1. CH₃NH₂/Ni₂Al₃(101̄1) (Al-terminated): optB88-vdW//rev-vdW-DF2 (remark: the same calculation in rev-vdW-DF2 missed its lab check) ΔE_ads (negative for stable adsorption) -1.32 eV, ΔEf (vs. CH₄(g), NH₃(g), H₂(g)) -0.29 eV
2. Rh(100) with adsorbed MeCpH, MeCpH: 1-methylcyclopentadiene: optB88-vdW//rev-vdW-DF2 (remark: the same calculation in rev-vdW-DF2 missed its lab check) ΔE_ads (negative for stable adsorption) -2.55 eV, ΔE_form (ref. CH₄(g) and H₂(g)) 3.89 eV
3. pyrrole adsorbed on Si(111), with one H on each top Si atom, coverage 0.87 per nm², intact: rev-vdW-DF2//r2SCAN+rVV10 (remark: not checked against measurements) binding energy to the surface (negative if bound) -0.32 eV
4. Al(MeC(NMe)2)Cl₂ adsorbed on Al-terminated NiAl(100), Me-amd: N,N'-dimethylacetamidinate: RPBE//rev-vdW-DF2 (remark: the same calculation in rev-vdW-DF2 missed its lab check) ΔE_ads (negative for stable adsorption) -1.51 eV, formation energy relative to Al(s), CH₄(g), NH₃(g), HCl(g) and H₂(g) 0.50 eV
5. OH adsorbed on fluorinated bixbyite Y2O3(111), with 9.3 F per nm², coverage 0.52 per nm², intact: r2SCAN+rVV10 (remark: not checked against measurements; a self-trapped state could be lower; the gap nearly closes, so it's sensitive to the cell and method; one of several forms of this termination; a bond of the surface opens) binding energy to the surface (negative if bound) -1.52 eV
6. BCl₃ adsorbate on Si–H-functionalized α-cristobalite SiO₂(101) (Si–H: 4.9 nm⁻²), coverage 0.61 × 10¹⁴ cm⁻², molecular state: HSE06-D3//r2SCAN+rVV10 (remark: not checked against measurements) binding energy to the surface (negative if bound) -0.38 eV
7. pyridine adsorbed on fluorinated rutile GeO2(110), with 5.6 terminal F and 5.6 bridging F per nm², coverage 0.93 × 10¹⁴ cm⁻², molecular state: r2SCAN+rVV10 (remark: not checked against measurements; the gap nearly closes, so it's sensitive to the cell and method; depends on the slab's thickness) binding energy to the surface (negative if bound) -0.56 eV
8. GaMe3 adsorbed on β-Si3N4(0001) with 6.0 Si-H and 6.0 NH per nm², coverage 0.67 × 10¹⁴ cm⁻², molecular state: ωB97M-V//r2SCAN+rVV10 (remark: not checked against measurements) binding energy to the surface (negative if bound) -0.81 eV
9. H₂ on Al-terminated γ-TiAl(110) with 11.0 Cl nm⁻² preadsorbed, slab area 1.37 × 10⁻¹⁴ cm² per cell: r2SCAN+rVV10//rev-vdW-DF2 (remark: the same calculation in rev-vdW-DF2 missed its lab check on clean surfaces; the surface itself rearranges; the layer rearranges into a lower form than its reference; may include a further rebuilding of the surface; the layer is metastable; the slab's lower magnetic state isn't used) ΔE_ads (negative for stable adsorption) -0.05 eV, change in E_ads with respect to the pristine surface (positive = less strongly bound) -0.01 eV
10. BF₃/AlN(101̄0) adsorption system with a bare substrate, coverage 1.08 × 10¹⁴ cm⁻², molecular state: ωB97M-V//r2SCAN+rVV10 (remark: not checked against measurements; at best metastable, as a reacted form is lower in r2SCAN+rVV10; a bond of the surface opens) binding energy to the surface (negative if bound) -0.51 eV
11. SiH3Cl adsorbed on Si-terminated tetragonal WSi2(112) precovered with 4.0 N(CH3)2 per nm², 1.24 nm² cell: RPBE//rev-vdW-DF2 (remark: the same calculation in rev-vdW-DF2 missed its lab check on clean surfaces) ΔE_ads (negative for stable adsorption) 0.20 eV, change in E_ads with respect to the pristine surface (positive = less strongly bound) 0.05 eV
12. Al(CH3)2Cl adsorbed on Al/Ir-terminated IrAl(110) precovered with 3.9 Al per nm², 1.02 nm² cell: rev-vdW-DF2 (remark: this method missed its lab check on clean surfaces; it may split as it lands) ΔE_ads (negative for stable adsorption) -1.73 eV, change in E_ads with respect to the pristine surface (positive = less strongly bound) 0.19 eV
13. Al(CH₃)₃ adsorbed on (110)-oriented RhAl with Al/Rh termination after predeposition of 15.8 Rh atoms/nm², slab area 1.01 × 10⁻¹⁴ cm² per cell: rev-vdW-DF2 (remark: this method missed its lab check on clean surfaces; a bond is so stretched that an adsorbate may be little more than its pieces; an adsorbed state may be short-lived; it may split as it lands) ΔE_ads (negative for stable adsorption) -2.52 eV, change in E_ads with respect to the pristine surface (positive = less strongly bound) -1.05 eV
14. H₂O adsorbed on Ru(101̄5) precovered with 2.2 tmm per nm², 1.35 nm² cell, tmm: trimethylenemethane: optB88-vdW//rev-vdW-DF2 (remark: the same calculation in rev-vdW-DF2 missed its lab check on clean surfaces; the layer rearranges into a lower form than its reference; the search may have missed a lower arrangement of the layer) ΔE_ads (negative for stable adsorption) -0.59 eV, change in E_ads with respect to the pristine surface (positive = less strongly bound) 0.24 eV
15. Pt(MeCp)Me3 adsorbed on bare GaN(10-10), coverage 1.01 per nm², intact: ωB97M-V//r2SCAN+rVV10 (remark: not checked against measurements; partly dissociated, with a bond stretched by over 18%; at best metastable, as a reacted form is lower in r2SCAN+rVV10) binding energy to the surface (negative if bound) -1.67 eV
16. MoF₆ on the Si-terminated (110) surface of Mo₃Si precovered with 14.8 H/nm², slab area 1.35 × 10⁻¹⁴ cm² per cell: optB88-vdW//rev-vdW-DF2 (remark: the same calculation in rev-vdW-DF2 missed its lab check on clean surfaces) ΔE_ads (negative for stable adsorption) -2.08 eV, change in E_ads with respect to the pristine surface (positive = less strongly bound) 0.14 eV